Simulation summary

a-Si0.95Sr0.05O1.95 by HSE06 hybrid DFT (remark: a learned potential made the glass) -> computed electronic gap counting tail states 5.763 eV
a-O-La (40 at.% La, balance O) by HSE06 hybrid DFT (remark: a learned potential made the glass) -> computed energy gap including localized tail states 4.76 eV
amorphous silicon yttrium tantalum oxynitride (Si0.48Y0.36Ta0.16O1.072N0.552) by HSE06 hybrid DFT (remark: a learned potential made the glass) -> computed electronic gap counting tail states 3.747 eV
a-La0.37Si0.34Al0.19Ta0.1O1.77 by HSE06 hybrid DFT (remark: a learned potential made the glass) -> computed electronic gap counting tail states 5.629 eV
amorphous silicon scandium oxynitride (Si0.8Sc0.2O1.157N0.496) by HSE06 hybrid DFT (remark: a learned potential made the glass) -> computed electronic gap counting tail states 4.306 eV
SiAlTiON glass (29.9 at.% Si, 5.2 at.% Al, 2.2 at.% Ti, 43.9 at.% O and 18.8 at.% N) by HSE06 hybrid DFT (remark: a learned potential made the glass) -> computed electronic gap counting tail states 3.405 eV
amorphous Si75Sr25 oxide by HSE06 hybrid DFT (remark: a learned potential made the glass) -> computed electronic gap counting tail states 5.372 eV
a-Sr0.44Si0.37Al0.19O1.47 by HSE06 hybrid DFT (remark: a learned potential made the glass) -> computed electronic gap counting tail states 5.300 eV
amorphous silicon aluminum yttrium oxynitride (Si0.44Al0.3Y0.26O1.188N0.355) by HSE06 hybrid DFT (remark: a learned potential made the glass) -> computed electronic gap counting tail states 4.570 eV
glassy SiLaO<sub>x</sub> (Si:La = 92:8) by HSE06 hybrid DFT (remark: a learned potential made the glass) -> computed electronic gap counting tail states 6.140 eV
amorphous silicon aluminum lanthanum oxynitride (Si0.7Al0.16La0.14O0.925N0.617) by r2SCAN meta-GGA (remark: a learned potential made the glass) -> computed electronic gap counting tail states 3.387 eV
amorphous Si90Al10 oxide by r2SCAN meta-GGA (remark: a learned potential made the glass) -> computed electronic gap counting tail states 4.888 eV
amorphous silicon aluminum lanthanum oxynitride (Si0.38Al0.33La0.29O1.495N0.13) by r2SCAN meta-GGA (remark: a learned potential made the glass) -> computed electronic gap counting tail states 3.507 eV
a-Si0.78Sr0.22O1.78 by HSE06 hybrid DFT (remark: a learned potential made the glass) -> computed electronic gap counting tail states 5.457 eV
a-Si0.74Al0.26O1.87 by HSE06 hybrid DFT (remark: a learned potential made the glass) -> computed electronic gap counting tail states 5.897 eV
amorphous silicon aluminum tantalum oxynitride (Si0.56Al0.25Ta0.19O1.222N0.499) by HSE06 hybrid DFT (remark: a learned potential made the glass) -> computed electronic gap counting tail states 3.816 eV
amorphous silicon magnesium oxynitride (Si0.72Mg0.28O1.23N0.327) by HSE06 hybrid DFT (remark: a learned potential made the glass) -> computed electronic gap counting tail states 4.756 eV
a-Si0.79Ta0.16Sc0.05O2.06 by r2SCAN meta-GGA (remark: a learned potential made the glass) -> computed electronic gap counting tail states 4.468 eV
a-Si0.47Mg0.31Y0.22O1.58 by HSE06 hybrid DFT (remark: a learned potential made the glass) -> computed electronic gap counting tail states 5.622 eV
amorphous silicon aluminum yttrium oxynitride (Si0.56Al0.25Y0.19O1.208N0.381) by HSE06 hybrid DFT (remark: a learned potential made the glass) -> computed electronic gap counting tail states 4.731 eV
a-Si0.42Mg0.26Al0.25Ta0.07O1.65 by HSE06 hybrid DFT (remark: a learned potential made the glass) -> computed electronic gap counting tail states 5.468 eV
silicon titanium scandium oxide glass (Si0.85Ti0.1Sc0.05O1.975) by HSE06 hybrid DFT (remark: a learned potential made the glass) -> computed electronic gap counting tail states 5.008 eV
amorphous Si91Al9 oxynitride with 36% N by HSE06 hybrid DFT (remark: a learned potential made the glass) -> computed electronic gap counting tail states 4.492 eV
a-Si0.58Al0.23Mg0.19O1.69 by HSE06 hybrid DFT (remark: a learned potential made the glass) -> computed electronic gap counting tail states 5.769 eV